Task: estimate the r²SCAN+rVV10//rev-vdW-DF2 result for BF3* → BF2* + F* on Mo(321) (remark: not checked against measurements).
Answer: reaction energy at infinite separation of the adsorbed species -0.56 eV

Task: estimate the ωB97M-V//r²SCAN+rVV10 with a CCSD(T) cluster correction result for the reaction C2H4(g) → C2H4* (addition to dangling bonds; one C atom bonds to the bare site) at a bare Si atom on otherwise hydrogen-covered 4H-SiC(11-20) (next to an H-covered C atom, in-plane cell area 1.07 nm²) (remark: not checked against measurements).
Answer: E_rxn (product vs. separated reactants) -1.00 eV

Task: estimate the optB88-vdW//rev-vdW-DF2 result for the reaction SiCl2OC(CH3)(CHC(CH3)(O))* → SiClOC(CH3)(CHC(CH3)(O))* + Cl* on Ni/Si-terminated NiSi(010) (axes b < a < c) (remark: not checked against measurements).
Answer: reaction energy at infinite separation of the adsorbed species -0.66 eV

Q: What does RPBE//rev-vdW-DF2 give for dissociation of adsorbed CH2NH2 into adsorbed CHNH2 and an adsorbed H atom on Al-terminated γ-TiAl(110) (remark: not checked against measurements)?
A: The reaction energy at infinite separation of the adsorbed species is 0.25 eV.

Q: What does rev-vdW-DF2 give for the reaction C2H6* → 2 CH3* on Si-terminated C54-TiSi2(111) (remark: not checked against measurements)?
A: The reaction energy at infinite separation of the adsorbed species is 0.07 eV.

Q: What does rev-vdW-DF2 give for the reaction Ir(cod)(Cp)* + O* → Ir(Cp)* + cyclo[CH(O)CH2CH2CHCHCH2CH2CH]* on Ir(111) (cod: 1,5-cyclooctadiene) (remark: this method puts whole depositions too far uphill)?
A: The reaction energy at infinite separation of the adsorbed species is -1.86 eV.

Task: estimate the rev-vdW-DF2//r²SCAN+rVV10 result for the reaction RuO4 → RuO3* + O* at a full inhibitor layer of pivalic acid (bound by tBuCOOH → C5H9O2* + ½ H2; 3.8 per nm²) on Ru (0001), bare (surface cell area 1.57 nm²) (remark: not checked against measurements; the inhibitors move aside, over an unknown barrier).
Answer: E(adsorbed products) − E(separated reactants) -4.88 eV

Q: What does ωB97M-V//r²SCAN+rVV10 give for the reaction SiH4 → SiH3* + H* on amorphous HfO2 with 6.7 OH per nm² (1.19 nm² cell) (remark: not checked against measurements; one patch of a glass that a learned potential made; other bonds change too)?
A: The E(adsorbed products) − E(separated reactants) is 0.38 eV.

Task: estimate the HSE06-D3(BJ)//r²SCAN+rVV10 result for the reaction [C6H4N3]* + HfCp(NMe2)3 → NMe2* + [C6H4N3]Hf(C5H5)(NMe2)2 (HfCp(NMe2)3 = (cyclopentadienyl)tris(dimethylamido)hafnium) at a full inhibitor layer of benzotriazole (bound by benzotriazole + OH* → C6H4N3* + H2O; 2.1 per nm²) on a-SiO2 with an OH site density of 4.1 sites/nm² (surface cell area 1.45 nm²) (remark: not checked against measurements; one patch of a glass that a learned potential made; the slab has a lower form).
Answer: E(adsorbed products) − E(separated reactants) -1.51 eV

Q: What does r²SCAN+rVV10//rev-vdW-DF2 give for the reaction PH2* → PH* + H* on Si-terminated IrSi(011) (axes b < a < c) (remark: not checked against measurements)?
A: The reaction energy at infinite separation of the adsorbed species is -0.22 eV.

Task: estimate the optB88-vdW//r²SCAN+rVV10 result for the reaction N-H* + Hf(NMe2)4 → N-Hf(NMe2)3* + HNMe2 (Hf(NMe2)4 = tetrakis(dimethylamido)hafnium) at a full inhibitor layer of bis(dimethylamino)dimethylsilane (bound by SiMe2(NMe2)2 + H* → SiC4H12N* + C2H7N; 2.0 per nm²), less one molecule per cell, on OH/NH-covered β-Si3N4(0001), with 6.0 OH nm⁻² and 6.0 NH nm⁻² (surface cell area 1.50 nm²) (remark: not checked against measurements; other bonds change too; the slab has a lower form).
Answer: E(adsorbed products) − E(separated reactants) -0.07 eV and reaction energy to the fully separated products, referenced to the separated reactants -0.51 eV

Q: What does RPBE//r²SCAN+rVV10 give for the reaction O-H* + RuCpEt(CO)2 → O-Ru(C5H5)(CO)2* + C2H6 (RuCpEt(CO)2 = dicarbonyl(cyclopentadienyl)(ethyl)ruthenium) on TiN(111), with a full layer of O in the places of the next N, and H on one O in three (0.93 nm² cell) (remark: not checked against measurements)?
A: The reaction energy to the fully separated products, referenced to the separated reactants is 0.09 eV.

Task: estimate the r²SCAN+rVV10 result for the reaction GeH3* → GeH2* + H* (decomposition of an adsorbed fragment; the group's H moves to a surface Si atom that is two bonds from its site, and its Ge atom bonds to a surface Si atom that is bonded to its site) at the two atoms of one dimer (Si-GeH3 and Si-H) on otherwise clean Si (001)-2×1 surface with +3.0% in-plane lattice strain (2.51 nm² supercell) (remark: not checked against measurements; a bare dimer is flat rather than buckled in some state; on this stretched face a flat dimer may be lower).
Answer: ΔEr to the product at the lowest-energy site found -0.99 eV

Q: What does HSE06-D3(BJ)//r²SCAN+rVV10 give for the etch step HBr(g) → Br (on 3 In) + H (on 1 O) (HBr splitting its H-Br bond, starting over In and O) on bare bixbyite In2O3(111) surface (1.78 nm² supercell) (remark: not checked against measurements)?
A: The product energy with respect to the separated reactants is -3.10 eV.

Q: What does rev-vdW-DF2 give for the reaction Al(EtCp)Cl2* → Al(EtCp)Cl* + Cl* on Al/Co-terminated CoAl(110) (remark: this method puts whole depositions too far uphill)?
A: The reaction energy at infinite separation of the adsorbed species is -0.14 eV.

Task: estimate the optB88-vdW//r²SCAN+rVV10 result for the reaction [Cl]* + Hf(NMe2)4 → NMe2* + [Cl]Hf(NMe2)3 (Hf(NMe2)4 = tetrakis(dimethylamido)hafnium) at a full inhibitor layer of trichloro(propyl)silane (bound by Si(nPr)Cl3 → SiC3H7* + 3 Cl*; 1.3 per nm²) on bare W(110) (1.48 nm² cell) (remark: not checked against measurements).
Answer: reaction energy to the fully separated products, referenced to the separated reactants -0.72 eV